Simulation summary

| Formula | Space group | Case | Functional | Remark | Result |
|---|---|---|---|---|---|
| hexagonal LiO | P63/mmc | +1% uniaxial strain along [11-20], other dimensions held | PBEsol | - | average nearest-neighbor distance 1.787 Å; smallest first-neighbour distance of oxygen 1.532 Å; maximum first-shell O–neighbour separation r_max 1.532 Å |
| monoclinic Cd₃Ga₂O₈Sn | Cm | - | SevenNet-0 (machine-learned potential) | - | average volume per atom 13 Å3/atom |
| Na5LiF6 | C2/m | -1% uniaxial strain along [100] | HSE06@PBE | - | calculated minimum direct energy gap 8.501 eV |
| tetragonal GaInN₂ | P4̄m2 | +3% uniaxial strain along [001] | LDA | - | average volume per atom 13 Å3/atom |
| hexagonal AgNa₂O₄Sb | P6̄m2 | - | PBE | - | average volume per atom 16 Å3/atom |
| RuBr3 | - | sheet | PBEsol | - | largest local spin magnetic moment μ_spin 0.677 Bohr magnetons |
| chalcopyrite MgSiN2 | I-42d | +1% uniaxial strain along [001], other dimensions held | SCAN | doubtful: the differences between the cells may be largely numerical noise or rounding | CBM effective mass 0.42 m₀ |
| orthorhombic Al₂N₅Sc₂Y | Imm2 | - | AM05 | - | harmonic average of the effective mass of holes over crystal directions 0.377 m₀ |